Simulation summary

Within MACE-MPA-0+D3(BJ) (machine-learned potential), ordered Ga0.2Al0.8Sb (Imm2) is found to have an E_form of -0.09 eV atom⁻¹.
B20 CoGe was studied in DFT (LDA), where its B_0 equals 187 GPa.
Within MACE-MPA-0+D3(BJ) (machine-learned potential), tetragonal TiSrO3 (I4/mcm) (under biaxial strain of -2% in the (001) plane) is found to have a wavenumber of the lowest-lying optical phonon at the Brillouin zone centre (negative if imaginary) of -134.8 cm⁻¹.
Within rev-vdW-DF2, GaP (P63/mmc) (at 1.5 GPa) is found to have a density of states within about 0.2 eV of the Fermi energy of 0.075 states/eV per atom.
Within DFT-PBEsol, Al2SrSi2 (P-3m1) (uniaxially strained by +2% along [0001], zero transverse strain) is found to have a mean nearest-neighbour distance of 2.654 Å, a shortest Al–X distance (X in the first shell) of 2.524 Å and a maximum distance from Al to its first-shell neighbors of 2.604 Å.
MgZrRuIn (P4mm) was studied in DFT-PBEsol, where its density of states within about 0.2 eV of the Fermi energy equals 0.516 states/eV per atom and its average electron speed at the Fermi level equals 4.156 10⁵ m/s.
spinel Rh2MgO4 (under biaxial strain of +2% in the (111) plane) was studied in HSE06@PBE, where its calculated band gap E_g equals 2.91 eV.
ZnGeN2 (R3m) (under biaxial strain of +0.8% in the (0001) plane) was studied in PBEsol0, where its calculated minimum direct band gap equals 1.071 eV. Experiment gives unstrained ZnGeN2 (Pna21) a band gap of 3.3 eV (approximate value).
AlIn7P6Sb2 (Pm) was studied in PET-OMat-S (machine-learned potential), where its E_form equals -0.19 eV atom⁻¹.
AlGa5N5P (P3m1) was studied in PET-OMAD-S (machine-learned potential), where its stiffness matrix element C44 equals 74.75 GPa.
Ge2Sc2Te5 (P-3m1) (P-3m1 chemical order, 14% hetero-pairs) was studied in rev-vdW-DF2, where its E_form equals -0.70 eV atom⁻¹.
Within PET-OMAD-S+D3(BJ) (machine-learned potential), WMoSe4 (P-6m2) (+2.4% biaxial strain in the (0001) plane) is found to have an atomic volume of 19.4 Å^3/atom.